Calculated properties

DFT-r2SCAN predicts that VMn2Pd3 (Amm2) has a theoretical band gap of 0.00 eV.

DFT-r2SCAN predicts that Ni3Ga2Ge (P2_12_12_1) has a theoretical band gap of 0.00 eV.

DFT-r2SCAN predicts that Zr5O3 (P-3c1) has a theoretical band gap of 0.00 eV.

r²SCAN+rVV10 gives KCd4BiAs4 (P2/m) a theoretical band gap of 0.00 eV.